Computed values

Crystal & Symmetry & System & Theory & Remark & Result \\
\hline
TiTa3RuCo7 & R3m & - & GGA-PBEsol & - & lattice parameter a 4.705 angstrom; c 23.41 angstrom \\
Y2S2Se & Immm & As-for-S substitution (As_S), site fraction 1/14 & r2SCAN+D3(BJ)-ATM & - & total spin magnetic moment of the cell 1 μ_B; largest local magnetic moment (spin contribution) 0.504 μ_B \\
SrPdIn & Pnma & Pt substituting for Pd, 1 in 8 & r²SCAN & - & lattice parameter a 7.613 angstrom; unit cell dimension b 4.590 angstrom; c 8.534 angstrom; average bond length at the dopant site (9 nearest neighbors) 3.057 angstrom; relative change in volume per atom -0.222 % \\
La5Cu4Zn & P4/mmm & (101) surface, 10.6 Å film & r2SCAN+rVV10 & - & WF 3.1 eV \\
Zr2NbAu & P4/mmm & (110) surface, 4.8 Å thick film & r2SCAN+SOC & doubtful & mean density of states in a window of roughly ±0.2 eV centred on EF 1.171 states/eV per atom \\
Sr2Mg3Ag2 & C2/m & Au-for-Mg substitution (Au_Mg) (next to 4 Ag and 2 Mg), site fraction 1/12 & PET-OMat-S (machine-learned potential) & - & substitution energy E_sub -0.8 eV \\
CaWO4 (calcium tungstate) & P2/c & Ag-for-Ca substitution (Ag_Ca), site fraction 1/4 & GGA-PBEsol & doubtful: the moment doesn't fit the electron count, so bands are partly filled on this k-mesh & theoretical widest gap in the density of states around EF 2.350 eV; theoretical gap between the highest occupied and lowest unoccupied levels 0.000 eV \\
CoCu7Al2 & Pm & - & GGA-PBEsol & - & mean density of states in a window of roughly ±0.4 eV centred on EF 0.487 states/eV per atom; spin polarization near the Fermi level -23.50 %; largest local magnetic moment (spin contribution) 0.856 μ_B; mixing enthalpy with respect to R-3m Cu4Al and R-3m Co4Al 17.66 meV atom⁻¹ \\